When an O atom (neighbours Ga at 1.95 Å (which has 3 O), Ga at 1.96 Å (5 O), In at 2.06 Å (4 O); 2.37 Å from the defect) at an O vacancy (charge 0; the missing O was bonded to 2 In, 1 Ga and 1 Zn; nearest metals Ga at 1.4 Å, In at 2.0 Å, Zn at 2.5 Å, In at 2.7 Å and Zn at 3.2 Å) in a-InGaZnO$_{4}$ (broadening width 1 eV, energies corrected to reproduce the experimental peak in ZnO) is calculated with r2SCAN with a full core hole (remark: not checked against measurements; a learned potential made the glass), the O K-edge XANES peak height (absolute cross section, peak 1 of 3) is 0.87 Mb, the σ$_{abs}$ at O K-edge peak 2 of 3 is 0.93 Mb and the O K-edge NEXAFS cross section at the 3rd of 3 maxima is 0.52 Mb.